Calculated properties

crystal	space group	method	result
tetragonal GaHfSe (gallium hafnium selenide)	P4/nmm, #129	r²SCAN	mean Bader atomic volume of gallium 18.9 Å3; mean Bader atomic volume of hafnium 14.2 Å3; mean Bader atomic volume of selenium 23.5 Å3
Ra₂LaRuO₆	Fm3̄m	r²SCAN	mean Bader atomic volume of radium 26.3 Å3; mean Bader atomic volume of lanthanum 17.2 Å3; mean Bader atomic volume of ruthenium 9.7 Å3; mean Bader atomic volume of oxygen 13.7 Å3
orthorhombic Pd$_{4}$SnSb (palladium tin antimonide)	Pnma, #62	r²SCAN	mean Bader atomic volume of palladium 17.2 Å3; mean Bader atomic volume of tin 16.7 Å3; mean Bader atomic volume of antimony 17.5 Å3
hexagonal CrMn$_{6}$P$_{4}$ (chromium manganese phosphide)	P$\bar{6}$m2, #187	r²SCAN	mean Bader atomic volume of chromium 11.0 Å3; mean Bader atomic volume of manganese 10.3 Å3; mean Bader atomic volume of phosphorus 16.2 Å3
orthorhombic Tl$_{2}$CuCdCl$_{5}$ (thallium copper cadmium chloride)	Cmc2$_{1}$, #36	r2SCAN+rVV10	mean Bader atomic volume of thallium 29.0 Å3; mean Bader atomic volume of copper 14.9 Å3; mean Bader atomic volume of cadmium 16.0 Å3; mean Bader atomic volume of chlorine 28.1 Å3
Co13Ni2	P-1	r²SCAN	mean Bader atomic volume of cobalt 10.9 Å3; mean Bader atomic volume of nickel 11.2 Å3
monoclinic Sr$_{3}$AsP	C2/c, #15	r2SCAN+rVV10	mean Bader atomic volume of strontium 23.0 Å3; mean Bader atomic volume of arsenic 53.0 Å3; mean Bader atomic volume of phosphorus 49.4 Å3
tetragonal IrAcSbO	P4/nmm, #129	r²SCAN	mean Bader atomic volume of actinium 23.0 Å3; mean Bader atomic volume of iridium 22.8 Å3; mean Bader atomic volume of antimony 25.6 Å3; mean Bader atomic volume of oxygen 14.4 Å3
B2 CuPd	Pm$\bar{3}$m, #221	r²SCAN	mean Bader atomic volume of palladium 15.6 Å3; mean Bader atomic volume of copper 10.9 Å3
tetragonal Rb$_{2}$GeBr$_{2}$F$_{4}$	I4/mmm, #139	r2SCAN+rVV10	mean Bader atomic volume of rubidium 27.1 Å3; mean Bader atomic volume of germanium 6.8 Å3; mean Bader atomic volume of bromine 41.6 Å3; mean Bader atomic volume of fluorine 16.6 Å3
orthorhombic LaZrS$_{3}$ (lanthanum zirconium sulfide)	Pnma, #62	r²SCAN	mean Bader atomic volume of lanthanum 20.6 Å3; mean Bader atomic volume of zirconium 13.1 Å3; mean Bader atomic volume of sulfur 25.0 Å3
monoclinic Li$_{2}$U$_{4}$W$_{4}$O$_{25}$ (lithium uranium tungsten oxide)	C2/c, #15	r²SCAN	mean Bader atomic volume of lithium 3.4 Å3; mean Bader atomic volume of uranium 14.5 Å3; mean Bader atomic volume of tungsten 9.4 Å3; mean Bader atomic volume of oxygen 15.5 Å3
tetragonal La-Co-In compound La$_{4}$Co$_{3}$In$_{16}$	P4/mmm, #123	r²SCAN	mean Bader atomic volume of lanthanum 23.4 Å3; mean Bader atomic volume of cobalt 16.5 Å3; mean Bader atomic volume of indium 25.4 Å3
tetragonal Nb-W-Mn compound Nb$_{14}$WMn	P4/mmm, #123	r²SCAN	mean Bader atomic volume of niobium 17.5 Å3; mean Bader atomic volume of tungsten 21.0 Å3; mean Bader atomic volume of manganese 16.5 Å3
cubic FrEuF$_{3}$ (francium europium fluoride)	Pm$\bar{3}$m, #221	r²SCAN	mean Bader atomic volume of francium 40.2 Å3; mean Bader atomic volume of europium 18.5 Å3; mean Bader atomic volume of fluorine 17.4 Å3
cubic AgPdTe (silver palladium telluride)	F$\bar{4}$3m, #216	r²SCAN	mean Bader atomic volume of silver 19.3 Å3; mean Bader atomic volume of palladium 18.0 Å3; mean Bader atomic volume of tellurium 27.4 Å3
Nb3Ni3C	Fd-3m	r²SCAN	mean Bader atomic volume of niobium 13.4 Å3; mean Bader atomic volume of nickel 13.1 Å3; mean Bader atomic volume of carbon 10.8 Å3
monoclinic Hf$_{4}$CoNiP$_{2}$ (hafnium cobalt nickel phosphide)	Pm, #6	r²SCAN	mean Bader atomic volume of hafnium 14.1 Å3; mean Bader atomic volume of cobalt 16.9 Å3; mean Bader atomic volume of nickel 16.9 Å3; mean Bader atomic volume of phosphorus 19.3 Å3
rhombohedral KNa$_{2}$RhBr$_{6}$ (potassium sodium rhodium bromide)	R3, #146	r2SCAN+rVV10	mean Bader atomic volume of potassium 21.2 Å3; mean Bader atomic volume of sodium 9.7 Å3; mean Bader atomic volume of rhodium 14.8 Å3; mean Bader atomic volume of bromine 38.8 Å3
cubic Ca$_{6}$Si$_{2}$O	Fm$\bar{3}$m, #225	r²SCAN	mean Bader atomic volume of calcium 15.5 Å3; mean Bader atomic volume of silicon 49.2 Å3; mean Bader atomic volume of oxygen 15.1 Å3
tetragonal Ce-Tl compound Ce$_{5}$Tl$_{3}$	I4/mcm, #140	r²SCAN	mean Bader atomic volume of cerium 26.8 Å3; mean Bader atomic volume of thallium 38.7 Å3
orthorhombic La-Mg compound La$_{5}$Mg$_{3}$	Cmmm, #65	r²SCAN	mean Bader atomic volume of lanthanum 34.8 Å3; mean Bader atomic volume of magnesium 30.6 Å3
orthorhombic Y$_{2}$PtSe (yttrium platinum selenide)	Cmcm, #63	r²SCAN	mean Bader atomic volume of yttrium 15.5 Å3; mean Bader atomic volume of platinum 31.0 Å3; mean Bader atomic volume of selenium 31.4 Å3
monoclinic Ca-Cu-Au compound Ca$_{6}$CuAu$_{3}$	P2$_{1}$/m, #11	r²SCAN	mean Bader atomic volume of calcium 17.6 Å3; mean Bader atomic volume of copper 37.7 Å3; mean Bader atomic volume of gold 47.5 Å3
Cs3Rb2PuF9	P-3m1	r2SCAN+U	mean Bader atomic volume of cesium 39.9 Å3; mean Bader atomic volume of rubidium 24.8 Å3; mean Bader atomic volume of plutonium 16.6 Å3; mean Bader atomic volume of fluorine 19.0 Å3
trigonal Hf-V-Sn compound Hf$_{3}$V$_{8}$Sn	P3m1, #156	r²SCAN	mean Bader atomic volume of hafnium 16.2 Å3; mean Bader atomic volume of vanadium 15.5 Å3; mean Bader atomic volume of tin 24.6 Å3
La4MgCo	F-43m	r²SCAN	mean Bader atomic volume of lanthanum 30.7 Å3; mean Bader atomic volume of magnesium 28.9 Å3; mean Bader atomic volume of cobalt 25.1 Å3
tetragonal SrMnIrGe$_{2}$ (strontium manganese iridium germanide)	I$\bar{4}$m2, #119	r²SCAN	mean Bader atomic volume of strontium 17.7 Å3; mean Bader atomic volume of manganese 13.1 Å3; mean Bader atomic volume of iridium 23.9 Å3; mean Bader atomic volume of germanium 20.6 Å3
K2SrCeTe4	P2/m	r2SCAN+rVV10	mean Bader atomic volume of potassium 22.8 Å3; mean Bader atomic volume of strontium 20.4 Å3; mean Bader atomic volume of cerium 21.8 Å3; mean Bader atomic volume of tellurium 53.6 Å3
monoclinic V$_{2}$MoF$_{8}$ (vanadium molybdenum fluoride)	C2/m, #12	r2SCAN+U	mean Bader atomic volume of vanadium 9.1 Å3; mean Bader atomic volume of molybdenum 13.1 Å3; mean Bader atomic volume of fluorine 13.7 Å3
orthorhombic Hf-Ti compound HfTi$_{2}$	Cmcm, #63	r²SCAN	mean Bader atomic volume of hafnium 23.9 Å3; mean Bader atomic volume of titanium 16.6 Å3
tetragonal La-Au-Ga-Al compound La$_{2}$AuGa$_{4}$Al$_{3}$	P$\bar{4}$m2, #115	r²SCAN	mean Bader atomic volume of lanthanum 23.1 Å3; mean Bader atomic volume of gold 25.6 Å3; mean Bader atomic volume of gallium 23.9 Å3; mean Bader atomic volume of aluminum 12.4 Å3